{"formula": "Cd4Zn4STe7", "sg": "Cm", "xc": "GGA-PBE", "formation energy per atom [eV/atom]": -0.46}
{"formula": "SnRb4S4", "sg": "P-43m, No. 215", "xc": "GGA-PBE", "frequency of the lowest Γ-point optical mode (negative values denote imaginary frequencies) [cm-1]": 30.96}
{"formula": "RuZrSr2O6", "sg": "P4/mmm, No. 123", "xc": "GGA-PBEsol", "N(E) within ~0.2 eV of E_F [states/eV per atom]": 0.309, "spin polarization P close to the Fermi level [%]": -28.85, "maximum spin magnetic moment on a single atom [μ_B]": 1.356}
{"formula": "Zr3HfO8", "sg": "P-4m2", "xc": "GGA-PBEsol", "unit-cell edge length a [Å]": 3.578, "lattice parameter c [Å]": 10.33, "mass density [g/cm³]": 7.285, "mean nearest-neighbour distance [Å]": 2.072}
{"formula": "InAsS2", "sg": "P-6m2, No. 187", "xc": "GGA-PBEsol", "mass density [g/cm³]": 4.827, "mean nearest-neighbour distance [Å]": 2.583, "unit-cell edge length a [Å]": 3.429, "lattice parameter c [Å]": 8.577, "mean bond length between the As site and its 6 nearest neighbours [Å]": 2.551}
{"formula": "barium gallate", "sg": "Cc, No. 9", "xc": "PBE0@PBE", "calculated band gap [eV]": 5.50}
{"formula": "tantalum arsenide", "sg": "I41md, No. 109", "case": "+1% (001) biaxial strain, out-of-plane dimension fixed", "xc": "GGA-PBEsol", "calculated band gap [eV]": 0.00}
{"formula": "hafnium germanate", "sg": "P-4m2, No. 115", "xc": "r²SCAN", "formation energy per atom [eV/atom]": -2.61}
{"formula": "Sn2Ru", "sg": "I4/mcm, No. 140", "case": "under 15 GPa pressure", "xc": "WC", "calculated band gap [eV]": 0.00}
{"formula": "Si", "sg": "Ia-3", "expt.": "Si (Fd-3m): shear modulus 64.1 GPa, Poisson's ratio 0.23 (substrate, approximate), microindentation hardness 11.27 GPa, longitudinal speed of sound 9.04 km/s, transverse speed of sound 5.35 km/s (298 K, isotropic average from elastic moduli); Si (diamond, Fd-3m): Young's modulus 160 GPa", "xc": "vdW-DF2", "remark": "doubtful", "VRH shear modulus G [GPa]": 66.30, "aggregate Young's modulus Y (VRH) [GPa]": 149.8, "Poisson's ratio ν_H in the Hill approximation": 0.130, "empirical Vickers hardness estimate [GPa]": 10.01, "longitudinal wave velocity of the polycrystalline aggregate [km s⁻¹]": 8.215, "polycrystalline shear wave velocity [km s⁻¹]": 5.359}
{"formula": "Pb2CdMgO4", "sg": "P4mm, No. 99", "xc": "r2SCAN+rVV10", "volume per atom [Å³ per atom]": 15.9}
{"formula": "potassium calcium iodide", "sg": "P4/mbm, No. 127", "xc": "PET-MAD-S 1.6 (machine-learned potential)", "formation energy per atom [eV/atom]": -1.92}